DFT results

compound	symmetry	system	functional	remark	result
monoclinic ZrO2	#14	Al_Zr-C_O associate, charge state +1, at the O site coordinated by 3 Zr at 2.05–2.16 Å	r2SCAN meta-GGA	-	Bader atomic charge at a single O site (distance to defect centre: 5.3 Å) -1.34 e
F/a-HfO2 at 6.7 F atoms nm⁻²	-	surface O atom (bonded to H and 3 Hf; 3.4 Å below the adsorbate-free surface's top heavy atom) beside reacted HF (split into F (on Hf) and H (on O)), adsorbed at an areal density of 0.84/nm²	r²SCAN on r²SCAN+rVV10 geometries	one small patch, and a learned potential made the glass; the surface is metastable, as it has a lower form; other products may be lower	initial-state Bader charge of O (no core hole) -1.38 e; final-state Bader charge of O, including the core-hole charge -0.88 e
bare non-crystalline Al2O3	-	surface O atom (bonded to 2 Al, and to Al of the adsorbate; 0.2 Å above the adsorbate-free surface's top heavy atom) beside intact adsorbed AlCl3, adsorbed at an areal density of 0.90/nm²	r²SCAN on r²SCAN+rVV10 geometries	one small patch, and a learned potential made the glass; partly dissociated, with a bond stretched by over 18%; a bond of the surface opens	initial-state Bader charge of O (no core hole) -1.65 e; final-state Bader charge of O, including the core-hole charge -0.93 e